{"formula": "HfZrO4", "sg": "Pc", "case": "Pt on Hf's site, net spin 0 μB at charge -2 and 1 μB at charge -3, in a metastable form at charge -3", "xc": "DFT (r2SCAN)", "remark": "one charge is never the lowest (negative U)", "offset ΔQ of the potential energy curve minima for charge states -2 and -3 [amu^½ Å]": 2.35, "ΔR_max between charge states -2 and -3 [angstrom]": 0.26}
{"formula": "Gd,Ta-codoped polar orthorhombic Hf₀.₅Zr₀.₅O₂ (Pca2₁) with 12.5% Gd and 12.5% Ta on the cation sites", "case": "stress-free, one quasi-random Hf12Zr12Gd4Ta4O64 cell, single domain, axis 1 the long one and 3 along the polarization as counted from fluorite", "xc": "DFT (r2SCAN)", "remark": "not checked against measurements", "stiffness tensor element c44 [GPa]": 84, "stiffness tensor element c55 [GPa]": 73, "stiffness tensor element c66 [GPa]": 115}
{"formula": "hydroxylated α-cristobalite SiO₂(101) with 4.9 single silanols per nm²", "case": "reaction O-TaCl4* + BH3 → O-TaHCl3* + BH2Cl (ligand swap with a co-reactant; following O-H* + TaCl5 → O-TaCl4* + HCl; the grafted Ta is bonded to one O and one OH of the surface), 1.63 nm² cell", "xc": "r²SCAN+rVV10", "remark": "not checked against measurements", "reactant adsorption energy (negative if bound) [eV]": -0.87, "reaction energy ΔE, separated reactants → separated products [eV]": 0.57, "reaction energy ΔE, separated reactants → separated products, at the most favorable site found [eV]": 0.35, "reaction energy from separated reactants to adsorbed products, before desorption [eV]": -0.13, "E_des of the gaseous product [eV]": 0.70}
{"formula": "elemental silicon (Si)", "case": "N–B complex (N_Si–B_Si), charge 0, C3v symmetry, local vibrational mode: the 2nd highest of 2, 2-fold degenerate", "xc": "HSE06 at r²SCAN's lattice", "harmonic frequency calculated in the 64-atom host supercell with one k-point [cm^-1]": 668}
{"formula": "Si(GeH₃)₂F-H + CH3CO3H reaction in water (Si-H bond oxidation, SiGe cluster model)", "case": "3 further explicit waters, etchant at 1 mol/L, multistep oxidation", "xc": "r²SCAN-D4/SMD//B3LYP-D4", "remark": "this method missed its lab check", "activation free energy at 25 °C (largest rise from the reactants or any earlier minimum) [kJ/mol]": 45.3, "log₁₀(k_TST/s⁻¹) per bond (25 °C, [etchant] = 1 M)": 4.9}
{"formula": "cubic rocksalt (B1) Al₀.₆₇Sc₀.₃₃N with 4.17% yttrium substitution on the cation sublattice", "case": "stress-free, one quasi-random Al30Sc16Y2N48 cell", "xc": "r²SCAN+rVV10", "remark": "the same calculation in HSE06 missed its lab check", "calculated bandgap (counting any defect levels) [eV]": 1.49}
{"formula": "near-interface Si vacancy in SiO₂/Si(111)", "case": "0.9 Å into the Si from interface 1, at a site bonded to 1 O + 3 Si, Fermi level at the VBM of Si, against Si", "xc": "DFT (r2SCAN)", "remark": "one site in one model; not checked against measurements", "formation energy (q = -1) [eV]": 4.00}
{"formula": "F-terminated α-Al₂O₃(0001) (10.2 F/nm²)", "case": "ligand transfer F* + Hhfac → hfac* + HF, which hands hfac to a top Al atom (originally bonded to 2 O and 2 F), 1.37 nm² cell", "xc": "r²SCAN+rVV10", "remark": "the starting site has a lower form", "ΔE_ZPE for the barrier measured from the adsorbed state [eV]": -0.12, "zero-point contribution to the energy of the transition state above the separated reactants [eV]": -0.07, "ΔZPE_ads (before reaction) [eV]": 0.05, "ZPE(separated products) − ZPE(separated reactants) [eV]": -0.07}
{"formula": "SiO2 on the polar faces of 4H-SiC (model 4)", "case": "C dangling bond (backed by three Si, a C adatom on the hollow site) (charge 0; spin moment 1 μB; 0.4 Å into the amorphous SiO2 from the interface at the Si face (0001) of 4H-SiC; nearest its centre are C at 0.0 Å, Si at 2.0 Å and Si at 2.0 Å) in a stack", "xc": "PBEsol on HSE06 geometries", "remark": "atoms' shifts narrowly missed their lab check; one small model of the interface", "initial-state C 1s XPS shift produced by the defect at a single atomic site 0.0 Å from its center [eV]": 0.65, "defect-induced Si 2p BE shift without final-state effects (mean of 3 atoms 2.0 Å from the defect center) [eV]": 0.01, "defect-induced C 1s BE shift without final-state effects (mean of 3 atoms 2.6 Å from the defect center) [eV]": 0.13, "defect-induced O 1s BE shift without final-state effects (mean of 2 atoms 3.2 Å from the defect center) [eV]": -0.07, "defect-induced initial-state O 1s binding-energy shift for one atom 3.6 Å from the defect center (lower-valued of 2 site types at that distance) [eV]": -0.15, "change in O 1s binding energy on introducing the defect (initial-state model, 2-atom average for the higher-valued of 2 kinds of site 3.6 Å from the defect centre) [eV]": -0.06}
{"formula": "stack of α-In2Se3-type In2S3 (fourfold side up), α-In2Se3-type In2S3 (fourfold side down) and α-In2Se3-type In2S3 (fourfold side up) (bottom to top) in AcBbA BcCaB CbAaC stacking", "case": "sites lettered from the bottom, anions in capitals", "xc": "optB86b-vdW", "remark": "not checked against measurements", "⟨φ⟩_2 − ⟨φ⟩_1 (layer averages of the electrostatic potential at the atoms, numbered from the lowest layer) [mV]": 25.0, "⟨φ⟩_3 − ⟨φ⟩_2 (layer averages of the electrostatic potential at the atoms, numbered from the lowest layer) [mV]": 3.2}
{"formula": "diamond-cubic Ge", "sg": "Fd-3m", "case": "Sb on Ge's site next to a vacancy of Ge, net spin 1 μB at charge 0 and 2 μB at charge -1", "xc": "hybrid DFT (HSE06)", "remark": "the spin is unsure; depends on the cell's size", "E(0/-1) - E_VBM [eV]": 0.18, "E_CBM - E(0/-1) [eV]": 0.61}
{"formula": "bare TiN(100)", "case": "reaction [C2H3O2]* + MoO2Cl2 → Cl* + [C2H3O2]MoO2Cl* at a full inhibitor layer of acetic acid (bound by AcOH → C2H3O2* + ½ H2; 5.6 per nm²), 1.78 nm² cell", "xc": "optB88-vdW//r²SCAN+rVV10", "remark": "not checked against measurements; from a constrained structure, not a true saddle", "E_TS relative to the separated reactants [eV]": 0.29}
{"formula": "(110) face of bare molybdenum", "case": "ordered monolayer of the thiol C12H23F3S (R-SH → RS* + ½ H2, R = 12,12,12-trifluorododecyl), 4.09 molecules per nm², 2 per cell", "xc": "BEEF-vdW on rev-vdW-DF2 geometries", "remark": "not checked against measurements", "grafting energy per molecule from the vapour onto the ungrafted surface (favourable when negative) [eV]": -3.01, "work function of the bare surface [eV]": 4.80}
{"formula": "gaseous TiF2⁻", "case": "doublet, anion of: titanium difluoride", "xc": "ωB97X-D3(BJ)", "charge on the Ti atom from Hirshfeld population analysis (HPA) [e]": -0.25, "q_Hirshfeld per F atom [e]": -0.38, "unpaired spin population on titanium from Hirshfeld analysis": 1.01, "Hirshfeld atomic spin population of each F": -0.01}
{"formula": "gaseous NS", "case": "name: nitrogen monosulfide", "xc": "ωB97M-V//ωB97X-D3(BJ)", "multiplicity of the most stable spin state": 2}
{"formula": "bare ruthenium(0001)", "case": "reaction [C6H17N2Si]* + Ru(dmbd)(CO)3 → [C6H17N2Si]Ru(dmbd)(CO)2* + CO (Ru(dmbd)(CO)3 = tricarbonyl(2,3-dimethylbutadiene)ruthenium) at a full inhibitor layer of bis(dimethylamino)dimethylsilane (bound by SiMe2(NMe2)2 → SiC6H17N2* + ½ H2; 1.9 per nm²), 1.57 nm² cell", "xc": "rev-vdW-DF2//r²SCAN+rVV10", "remark": "not checked against measurements; an unconfirmed saddle", "E_TS relative to the separated reactants [eV]": 1.15, "reaction barrier from the adsorbed state [eV]": 1.60}